DFT results

We ran r2SCAN on tetragonal PrFe2P2 (space group I4/mmm, no. 139) (remark: 4f moments left out) and found that its max. atomic moment is 2.31 Bohr magnetons, its μ_0M_s is 0.00 T, its modulus of the electron spin polarization P(E_F) is 0.0 % and its energy advantage of parallel spin alignment over the best alternative arrangement is -79 meV per magnetic atom.